First-principles data

Calculations on the Mg_Cu + O_i defect complex in copper (space group Fm-3m, #225) (supercell with 108 lattice sites) with PBEsol on rescaled r2SCAN geometries (remark: not checked against measurements) yield a maximum binding energy among the configurations examined (attraction positive) of 0.750 eV.